Calculated properties

* ZnO (zinc oxide), Tc replacing Zn, total spin moment of 3 μB in the +2 charge state and 4 μB in the +1 charge state, with a metastable structure in the +2 charge state: hybrid DFT (HSE06) (remark: from an extrapolated curve; such barriers missed their lab check, and real ones can be far lower) electron capture barrier E_b (classical, CCD, initial charge state q = +2) 0.07 eV, electron capture barrier from Marcus theory (initial charge state +2) 0.06 eV, Marcus barrier for valence-band hole capture by the +1 charge state 0.12 eV